{"formula": "beta-Si₃N₄", "case": "Taᵢ, charge +1, spin 1, about S6 symmetry, nucleus: Ta with 6 N at 2.40 to 2.41 Å, part of the defect and with the most spin", "xc": "HSE06", "remark": "transition-metal guests' couplings missed their lab check; much of the isotropic part may be the PAW potential's error; the PAW potential made test molecules' isotropic parts too large; the orbital term is left out, and may be large; the isotropic part lacks core polarization; in a test radical the isotropic part was over 25% off the all-electron value", "principal ¹⁸¹Ta HFCC (lowest in magnitude) [MHz]": 620, "intermediate-magnitude principal value of the ¹⁸¹Ta hyperfine coupling tensor [MHz]": 622, "¹⁸¹Ta A-tensor principal component with the largest absolute value [MHz]": 622}
{"formula": "monoclinic HfO₂", "case": "Taᵢ, charge -2, spin 1/2, about C1 symmetry, nucleus: Ta with 5 O at 2.12 to 2.22 Å and 3 Hf at 2.56 to 2.84 Å, part of the defect and with the most spin", "xc": "HSE06", "remark": "transition-metal guests' couplings missed their lab check; this charge is never the stable one; much of the isotropic part may be the PAW potential's error; the PAW potential made test molecules' isotropic parts too large; the orbital term is left out, and may be large; the isotropic part lacks core polarization; in a test radical the isotropic part was over 25% off the all-electron value", "principal ¹⁸¹Ta HFCC (lowest in magnitude) [MHz]": 81.9, "intermediate-magnitude principal value of the ¹⁸¹Ta hyperfine coupling tensor [MHz]": 161, "¹⁸¹Ta A-tensor principal component with the largest absolute value [MHz]": 242}